First-principles data

crystal  symmetry  case  theory  smallest-magnitude principal value of the ¹⁴N hyperfine tensor [MHz]  principal component of A(¹⁴N) with the second-largest magnitude [MHz]  largest-magnitude principal component of the nitrogen-14 hyperfine interaction [MHz]  core contribution to A_iso(¹⁴N) [MHz]
wurtzite GaN  -  S–Fe defect pair (S(N)–Fe(Ga)), charge +1, spin 5/2, about C3v symmetry, nucleus: N with 1 Fe at 1.93 Å and 3 Ga at 1.94 to 1.96 Å, 1.93 Å from the atom with the most spin, mean of 3 alike  HSE06  3.03  3.26  5.81  -1.75
wurtzite AlN  -  vacancy–Si defect pair (Vac(N)–Si(Al)), charge -3, spin 1/2, about Cs symmetry, nucleus: N with 4 Al at 1.80 to 2.17 Å, 2.97 Å from the atom with the most spin  HSE06  5.53  5.56  9.80  -1.23
monoclinic ZrO2  P2_1/c, #14  Ta–N defect pair (Ta(Zr)–N(O)), charge -1, spin 1/2, on the O site with 4 Zr at a mean 2.21 Å, about C1 symmetry, nucleus: N with 1 Ta at 2.11 Å and 3 Zr at 2.12 to 2.19 Å, part of the defect, 2.11 Å from the atom with the most spin  HSE06  -1.67  -4.51  -5.62  0.55
c-In2O3  -  N interstitial (N(i)), charge +2, spin 1/2, about C1 symmetry, nucleus: N with 2 O at 1.34 Å and 1 In at 2.29 Å, part of the defect and with the most spin  HSE06  0.93  2.60  120  -39.0